* amorphous gallium-zinc oxide (5:1 Ga:Zn), O atom (bonded to 1 Ga and 2 Zn; 2.72 Å from the defect) at an O vacancy with one H 2.9 Å away (charge -1; as H on metal; the missing O was bonded to 3 Ga; the metals nearest to the vacant site are Ga at 1.5 Å, Ga at 1.6 Å, Ga at 2.1 Å, Ga at 3.1 Å and Ga at 3.5 Å): HSE06 on r²SCAN geometries (remark: such values missed their lab check; a learned potential made the glass; metals trap two of the electrons) quadrupole coupling C_Q of ¹⁷O 5.61 MHz
* amorphous indium-gallium oxide (1:2 In:Ga), O atom (bonded to 3 Ga; 3.51 Å from the defect) at an O vacancy holding one H (charge +1; as H on metal; the missing O was bonded to 1 In and 2 Ga; nearest metals Ga at 1.7 Å, In at 2.2 Å, Ga at 2.4 Å, In at 3.2 Å and Ga at 3.6 Å): LAK on r²SCAN geometries (remark: such values missed their lab check; a learned potential made the glass) quadrupole coupling C_Q of ¹⁷O 5.36 MHz
* Ga2O3 in the amorphous state, O atom (bonded to 4 Ga; 2.57 Å from the defect) at interstitial H (charge -1; as H on metal; nearest metals Ga at 1.5 Å, Ga at 2.2 Å, Ga at 2.7 Å, Ga at 2.8 Å and Ga at 2.9 Å): DFT-r2SCAN (remark: such values missed their lab check; a learned potential made the glass; usually not the lowest form at this charge) quadrupole coupling C_Q of ¹⁷O 2.35 MHz, field-gradient asymmetry η 0.36
* amorphous indium-gallium oxide (2:1 In:Ga), O atom (bonded to 1 In and 2 Ga; 3.85 Å from the defect) at an O vacancy holding one H (charge -1; as H on metal; the missing O was bonded to 4 In; nearest metals In at 2.1 Å, In at 2.2 Å, In at 2.3 Å, In at 2.4 Å and Ga at 2.7 Å): LAK on r²SCAN geometries (remark: such values missed their lab check; a learned potential made the glass; it may ionize in a larger cell; metals trap two of the electrons, and in HSE06 such forms are almost never as stable as charge +1) quadrupole coupling C_Q of ¹⁷O 4.40 MHz